According to transition-state theory on r²SCAN+rVV10, the reaction Hf(NMe2)4 → C8H23HfN4* + H* (by C-H scission; Hf(NMe2)4 = tetrakis(dimethylamido)hafnium) at a full inhibitor layer of butylphosphonic acid (bound by BuPO3H2 → PC4H10O3* + ½ H2; 5.7 per nm²), less one molecule per cell, on bare (0001) face of ruthenium (surface cell area 1.57 nm², p = 10 Pa) (remark: not checked against measurements; from a constrained structure, not a true saddle; the reference layer relaxed to a lower form; with estimated vibrations) has a log10 of the prefactor of the reaction from the adsorbed state in s⁻¹ (250 °C) of 8.6 and a log10 of the rate constant of the reaction from the adsorbed state in s⁻¹ (250 °C) of -28.2.